With LAK on r²SCAN geometries, we obtain for a Zn atom (bonded to 4 O; 3.47 Å from the defect) at an O vacancy holding two H (charge +2; as one H on metal and a hydroxyl; the missing O was bonded to 3 In and 1 Zn; nearest metals Zn at 1.7 Å, In at 2.2 Å, In at 2.3 Å, In at 2.5 Å and Zn at 3.0 Å) in amorphous InGaZnO4 (remark: such values missed their lab check; a learned potential made the glass) a nuclear quadrupole coupling constant C_Q of ⁶⁷Zn of -12.5 MHz.